First-principles data

Compound, Symmetry, Method, Average distance between Ti and its 9 nearest neighbours [Å], Average distance between Mo and its 9 nearest neighbours [Å]
titanium molybdenum germanide TiMo3Ge8, "Pm, monoclinic", r²SCAN, 2.712, 2.682